Calculations on bis(2,4-dimethylpentadienyl)ruthenium adsorbed on a full inhibitor layer of bis(dimethylamino)dimethylsilane (bound by SiMe2(NMe2)2 + H* → SiC4H12N* + C2H7N; 2.1 per nm²) on amorphous SiO2 with 4.1×10¹⁴ OH/cm² (1.45 nm² cell) with HSE06-D3(BJ)//r²SCAN+rVV10 (remark: not checked against measurements; one patch of a glass that a learned potential made; the slab has a lower form) yield an energy change on adsorption of the intact molecule (negative if bound) of -0.92 eV.
With r²SCAN+rVV10, we obtain for t-phase ZrO2 (space group P42/nmc) with 6.25 cation% Ti (clamped to the polar phase's (001) plane at +1% biaxial strain, in its own lowest orientation, one quasi-random Zr30Ti2O64 cell) (remark: the tetragonal cell is distorted, and is tetragonal only on average) an effective coordination number of titanium of 4.4, an average bond length of Ti of 1.898 angstrom, an effective coordination number of zirconium of 6.2, an average bond length of Zr of 2.136 angstrom, an effective coordination number of oxygen of 3.0 and an average bond length of O of 2.118 angstrom.
With PBE0-D3(BJ)//ωB97X-D3(BJ), we obtain for the dissociative attachment of a free electron to CHF2O (gas phase, products HCOF⁻ and F) (parent molecule: difluoromethoxy radical) (remark: not checked against measurements) a thermochemical threshold at 0 K of 1.77 eV.
With RPBE//rev-vdW-DF2, we obtain for the reaction tmm* + O* → CH2C(CH)CH2* + OH* on Ru(10-15) (tmm: trimethylenemethane) an E_act vs. separately adsorbed reactants of 1.96 eV.